Simulation summary

baddeleyite (ZrO2), Cr interstitial defect (Cr(i)), in the energetically most favorable arrangement on its migration route
functional: hybrid DFT (HSE06)
remark: a rival form or path lies close; the supercell may bias an open shell's anisotropy; not checked against measurements
lowest principal value of the elastic dipole (positive if it expands the crystal) (charge +3, Fermi level at the valence band top): -2.5 eV
middle principal value of the elastic dipole (positive if it expands the crystal) (charge +3, Fermi level at the valence band top): 14.9 eV
highest principal value of the elastic dipole (positive if it expands the crystal) (charge +3, Fermi level at the valence band top): 21.3 eV

hexagonal La2O3 (P-3m1), missing O atom (v(O)), ground-state configuration in each charge state
functional: hybrid DFT (HSE06)
remark: the supercell may bias an open shell's anisotropy; not checked against measurements
lowest principal value of the elastic dipole (positive if it expands the crystal) (charge +1, Fermi level at the valence band top): 2.6 eV
middle principal value of the elastic dipole (positive if it expands the crystal) (charge +1, Fermi level at the valence band top): 4.5 eV
highest principal value of the elastic dipole (positive if it expands the crystal) (charge +1, Fermi level at the valence band top): 4.5 eV

zincite (ZnO), H–N defect pair (H(i)–N(O)), ground-state configuration in each charge state
functional: HSEsol
remark: not checked against measurements
lowest principal value of the elastic dipole (positive if it expands the crystal) (charge +1, Fermi level at the valence band top): 6.6 eV
middle principal value of the elastic dipole (positive if it expands the crystal) (charge +1, Fermi level at the valence band top): 7.7 eV
highest principal value of the elastic dipole (positive if it expands the crystal) (charge +1, Fermi level at the valence band top): 9.4 eV

ZB GaAs, H–B defect pair (H(i)–B(Ga)), ground-state configuration in each charge state
functional: DD-r2SCAN
lowest principal value of the elastic dipole (positive if it expands the crystal) (charge 0): -7.0 eV
middle principal value of the elastic dipole (positive if it expands the crystal) (charge 0): -7.0 eV
highest principal value of the elastic dipole (positive if it expands the crystal) (charge 0): 5.0 eV

β-Si3N4 (P63/m), interstitial N, in its lowest form at each charge
functional: DD-r2SCAN
remark: the supercell may bias an open shell's anisotropy; not checked against measurements
lowest principal value of the elastic dipole (positive if it expands the crystal) (charge 0): 8.7 eV
middle principal value of the elastic dipole (positive if it expands the crystal) (charge 0): 15.8 eV
highest principal value of the elastic dipole (positive if it expands the crystal) (charge 0): 31.3 eV

monoclinic HfO2, Cu-for-Hf substitution (Cu(Hf)), ground-state configuration in each charge state
functional: DFT (r2SCAN)
remark: the spin is unsure; the supercell may bias an open shell's anisotropy; not checked against measurements
lowest principal value of the elastic dipole (positive if it expands the crystal) (charge -1, Fermi level at the valence band top): -9.4 eV
middle principal value of the elastic dipole (positive if it expands the crystal) (charge -1, Fermi level at the valence band top): -2.0 eV
highest principal value of the elastic dipole (positive if it expands the crystal) (charge -1, Fermi level at the valence band top): 2.4 eV

alpha-Ti, Zr on a lattice site (Zr(Ti))
functional: RPBE
remark: the same calculation in PBEsol missed its lab check
lowest principal value of the elastic dipole (positive if it expands the crystal): 4.0 eV
middle principal value of the elastic dipole (positive if it expands the crystal): 4.1 eV
highest principal value of the elastic dipole (positive if it expands the crystal): 4.1 eV

theta-Al2O3, F-for-O substitution (F(O)), ground-state configuration in each charge state
functional: DFT (r2SCAN)
remark: not checked against measurements
lowest principal value of the elastic dipole (positive if it expands the crystal) (charge -1, Fermi level at the valence band top): -0.9 eV
middle principal value of the elastic dipole (positive if it expands the crystal) (charge -1, Fermi level at the valence band top): 7.5 eV
highest principal value of the elastic dipole (positive if it expands the crystal) (charge -1, Fermi level at the valence band top): 18.3 eV

4H-SiC, Ti-for-Si substitution (Ti(Si)), ground-state configuration in each charge state
functional: DD-r2SCAN
remark: not checked against measurements
lowest principal value of the elastic dipole (positive if it expands the crystal) (charge -1, Fermi level at the valence band top): 9.6 eV
middle principal value of the elastic dipole (positive if it expands the crystal) (charge -1, Fermi level at the valence band top): 10.2 eV
highest principal value of the elastic dipole (positive if it expands the crystal) (charge -1, Fermi level at the valence band top): 13.6 eV

tetragonal rutile SnO2, F–Al defect pair (F(O)–Al(Sn)), ground-state configuration in each charge state
functional: hybrid DFT (HSE06)
remark: not checked against measurements
lowest principal value of the elastic dipole (positive if it expands the crystal) (charge 0): -15.8 eV
middle principal value of the elastic dipole (positive if it expands the crystal) (charge 0): -12.8 eV
highest principal value of the elastic dipole (positive if it expands the crystal) (charge 0): 0.2 eV

C (Fd-3m), H–H defect pair (H(i)–H(i)), ground-state configuration in each charge state
functional: DFT (r2SCAN)
lowest principal value of the elastic dipole (positive if it expands the crystal) (charge 0): 13.1 eV
middle principal value of the elastic dipole (positive if it expands the crystal) (charge 0): 13.1 eV
highest principal value of the elastic dipole (positive if it expands the crystal) (charge 0): 39.2 eV

cubic Sc2O3 (Ia-3), N-for-O substitution (N(O)), ground-state configuration in each charge state
functional: hybrid DFT (HSE06)
remark: not checked against measurements
lowest principal value of the elastic dipole (positive if it expands the crystal) (charge -1, Fermi level at the valence band top): 3.0 eV
middle principal value of the elastic dipole (positive if it expands the crystal) (charge -1, Fermi level at the valence band top): 3.3 eV
highest principal value of the elastic dipole (positive if it expands the crystal) (charge -1, Fermi level at the valence band top): 4.8 eV

wurtzite AlN (P63mc), Zr on Al's site next to a vacancy of Al, in its lowest form at each charge
functional: hybrid DFT (HSE06)
remark: not checked against measurements
lowest principal value of the elastic dipole (positive if it expands the crystal) (charge 0): 3.4 eV
middle principal value of the elastic dipole (positive if it expands the crystal) (charge 0): 19.6 eV
highest principal value of the elastic dipole (positive if it expands the crystal) (charge 0): 19.7 eV

HfSiO4 (I41/amd), vacancy of O next to a vacancy of O, in its lowest form at each charge
functional: DFT (r2SCAN)
remark: not checked against measurements
lowest principal value of the elastic dipole (positive if it expands the crystal) (charge +4, Fermi level at the valence band top): 0.9 eV
middle principal value of the elastic dipole (positive if it expands the crystal) (charge +4, Fermi level at the valence band top): 5.9 eV
highest principal value of the elastic dipole (positive if it expands the crystal) (charge +4, Fermi level at the valence band top): 15.1 eV

diamond-cubic Ge (Fd-3m), N on Ge's site next to interstitial F, in its lowest form at each charge
functional: DD-r2SCAN
lowest principal value of the elastic dipole (positive if it expands the crystal) (charge 0): -12.0 eV
middle principal value of the elastic dipole (positive if it expands the crystal) (charge 0): -10.8 eV
highest principal value of the elastic dipole (positive if it expands the crystal) (charge 0): 13.2 eV

c-BN, B-on-N antisite defect (B(N)), ground-state configuration in each charge state
functional: DD-r2SCAN
remark: the spin is unsure; not checked against measurements
lowest principal value of the elastic dipole (positive if it expands the crystal) (charge 0): 8.7 eV
middle principal value of the elastic dipole (positive if it expands the crystal) (charge 0): 9.8 eV
highest principal value of the elastic dipole (positive if it expands the crystal) (charge 0): 16.6 eV